{"formula": "titanium orthosilicate", "sg": "Cmmm, no. 65", "xc": "HSE06", "theoretical bandgap energy [eV]": 2.65}
{"formula": "Ru1 S4 Ti1", "sg": "Cmmm, no. 65", "xc": "PW91", "theoretical bandgap energy [eV]": 0.00}